DFT-r2SCAN predicts that Ge incorporated on the Ga sublattice (site 2 of 2) in tetragonal ordered Ga0.6Al0.4As (I-4m2) (1 in 9) has a lattice constant a of 4.030 Å, a lattice constant c of 28.41 Å, a mean distance from the doped site to its 4 nearest neighbours of 2.522 Å and a change in volume per atom of 1.103 %.
DFT-r2SCAN gives In incorporated on the Al sublattice in tetragonal La5GaAl2 (I4/mcm) (1 in 8) a lattice constant a of 8.679 Å, a lattice constant c of 12.82 Å, a mean distance from the doped site to its 9 nearest neighbours of 3.319 Å and a change in volume per atom of 0.596 %.
DFT-r2SCAN predicts that cubic Ba2ZnIn (Fm-3m) has a lattice constant a of 8.376 Å, a density of 5.141 g/cm³, a mean distance to the nearest neighbour of 3.627 Å and a shortest distance between two atoms of 3.627 Å.
DFT-r2SCAN predicts that WCo5PtAl (Amm2) has a lattice constant a of 4.148 Å, a lattice constant b of 5.441 Å, a lattice constant c of 8.639 Å, a density of 11.93 g/cm³, a mean distance to the nearest neighbour of 2.478 Å and a mean distance from W to its 12 nearest neighbours of 2.600 Å.
r2SCAN+D3(BJ) gives Bi incorporated on the Te sublattice in orthorhombic ordered ZnSe0.75Te0.25 (Pmm2) (1 in 4) a lattice constant a of 4.047 Å, a lattice constant b of 8.221 Å, a lattice constant c of 5.692 Å, a mean distance from the doped site to its 4 nearest neighbours of 2.772 Å and a change in volume per atom of 0.336 %.
DFT-PBEsol predicts that Sr2Co3O5 (Immm) has a lattice constant a of 3.388 Å, a lattice constant b of 3.948 Å, a lattice constant c of 17.84 Å, a density of 6.013 g/cm³, a mean distance to the nearest neighbour of 2.039 Å and a mean distance from Sr to its 8 nearest neighbours of 2.609 Å.
DFT-r2SCAN predicts that Pt substituting for Ni in ZrNiCuZn (F-43m) (1 in 8) has a lattice constant a of 6.138 Å, a mean distance from the doped site to its 8 nearest neighbours of 2.721 Å and a change in volume per atom of 1.353 %.
DFT-r2SCAN predicts that Zr substituting for Hf in ScHfPd4Ga2 (P-6m2) (1 in 4) has a lattice constant a of 4.273 Å, a lattice constant c of 8.561 Å, a mean distance from the doped site to its 8 nearest neighbours of 2.843 Å and a change in volume per atom of 0.185 %.
DFT-r2SCAN predicts that cubic ScNiSn (F-43m) has a lattice constant a of 6.138 Å.
DFT-r2SCAN predicts that Al incorporated on the Cd sublattice (site 3 of 3) in tetragonal ordered Mg0.125Cd0.875Te (I-42m) (1 in 14) has a lattice constant a of 6.553 Å, a lattice constant c of 26.18 Å, a mean distance from the doped site to its 4 nearest neighbours of 2.712 Å and a change in volume per atom of 0.174 %.
DFT-r2SCAN predicts that orthorhombic VPt3 (Pmmn) has a lattice constant a of 4.461 Å, a lattice constant b of 5.484 Å, a lattice constant c of 4.790 Å, a density of 18.03 g/cm³, a mean distance to the nearest neighbour of 2.701 Å and a mean distance from V to its 12 nearest neighbours of 2.741 Å.
DFT-r2SCAN predicts that Cd substituting for Al (4-fold site) in MgInAlO4 (Cm) (1 in 4) has a lattice constant a of 10.47 Å, a lattice constant b of 6.203 Å, a lattice constant c of 6.075 Å, a mean distance from the doped site to its 4 nearest neighbours of 2.159 Å and a change in volume per atom of 4.544 %.